Computed values

monoclinic Ni3 Pt2 Ru1 (C2/m), substitutional Cu impurity at the Ni site (site 1 of 2), dopant: Cu, 16.7% | DFT (PBEsol) | density of electronic states g(E) within roughly 0.4 eV on either side of the Fermi level: 1.464 states/eV per atom | spin polarization near EF: -7.01 % | total magnetization of the cell: 1.291 Bohr magnetons | maximum local spin moment: 0.319 Bohr magnetons
orthorhombic Ge1 Si1 Ti2 (Pmmm), substitutional Ga impurity at the Si site, dopant: Ga, 25% | DFT (PBE) | density of electronic states g(E) within roughly 0.4 eV on either side of the Fermi level: 0.612 states/eV per atom
cubic nickel disilicide (Fm-3m) | DFT-LDA | density of electronic states g(E) within roughly 0.4 eV on either side of the Fermi level: 0.280 states/eV per atom
NbWSSe3 (P3m1), As substituting for S, 1 in 4 | DFT (PBE) | density of electronic states g(E) within roughly 0.4 eV on either side of the Fermi level: 0.482 states/eV per atom
rhombohedral Cr3 Cu2 S8 Ti1 (R-3m) | DFT (PBEsol) | density of electronic states g(E) within roughly 0.4 eV on either side of the Fermi level: 0.341 states/eV per atom | spin polarization near EF: 49.13 % | maximum local spin moment: 2.611 Bohr magnetons | mixing energy relative to CuTi2S4 and CuCr2S4 in the Fd-3m structure: -1.637 meV per atom
monoclinic C2 Ge1 Si3 (P2_1) | r2SCAN+SOC | density of electronic states g(E) within roughly 0.4 eV on either side of the Fermi level: 0.096 states/eV per atom
B2 TiFe | r2SCAN meta-GGA | density of electronic states g(E) within roughly 0.4 eV on either side of the Fermi level: 0.258 states/eV per atom
monoclinic As2 Ga3 N1 (Cm) | RPBE | density of electronic states g(E) within roughly 0.4 eV on either side of the Fermi level: 0.058 states/eV per atom